DFT results

In experiments on bulk MgTe (β, wurtzite, P63mc), the band gap is 3.49 eV (direct). When the (11-20) surface of wurtzite MgTe (space group P63mc) (11.5 Å film) is calculated with r²SCAN+D4, the calculated electronic band gap is 3.3 eV.
We ran DFT-PBEsol on the ordered In0.6Al0.4P (11-20) surface (space group No. 160) (6.1 Å film) and found that its EA is 4.9 eV.
Experiment gives ZrO2 (monoclinic, P21/c) a mean surface energy of 3.4 J/m² (surface enthalpy, anhydrous surface, averaged over facets, calorimetry on nanoparticles). When the rutile-type ZrO2 (100) surface (9.7 Å film) is calculated with rigid-ion Morse (force field), the γ_surf is 2.5 J/m^2.
When a sheet of Ni2SSe (space group P4mm) (5 layers) is calculated with rev-vdW-DF2, the average nearest-neighbour interatomic distance is 2.239 Å, the geometric thickness (center to center of the outermost atoms) is 22.00 Å and the average layer spacing d_avg is 4.864 Å.
We ran DFT-PBEsol on the NiSn (110) surface (space group No. 62) (9.6 Å film) and found that its average nearest-neighbour interatomic distance is 2.506 Å, its geometric slab thickness excluding atomic radii is 9.003 Å and its closest atom–atom distance is 2.439 Å.
When a neutral In-on-Ga antisite defect (site 2 of 3) in InGa3Al2P6 (space group No. 156) (36-atom cell, from the pure elements) is calculated with DFT-PBE, the energy of formation is 0.4 eV.
We ran DFT (LDA) on the (100) surface of TiPtSiGe (space group Pmn21) (7.3 Å film) (remark: doubtful: it includes the strain energy of another functional's geometry) and found that its γ_surf is 1.8 J/m^2.
We ran DFT-PBE on Ga4AlP3As2 (space group No. 8) and found that its a-axis length is 6.854 Å, its b is 19.80 Å and its lattice constant c is 3.962 Å.